First-principles data

With rev-vdW-DF2, we obtain for cyclo[C(O)CH2CHCHCHCHCH2CH] adsorbed on Cu(111) a shortest O–Cu bond length between adsorbate and surface of 2.09 Å, a shortest C–Cu bond length between adsorbate and surface of 2.19 Å, an O-C bond length of the adsorbed species of 1.31 Å and a r_max(C–C), adsorbate-internal bonds of 1.51 Å.